DFT results

| Crystal | Space group | Case | Method | M_tot(with vacancy) − M_tot(pristine) [Bohr magnetons] |
|---|---|---|---|---|
| In2BaTe4 | I422, #97 | Va_{In}^0 center | DFT (r2SCAN) | 1 |
| Mn7TlO12 | Im-3, #204 | Va_{O}^0 center | DFT (r2SCAN) | 2 |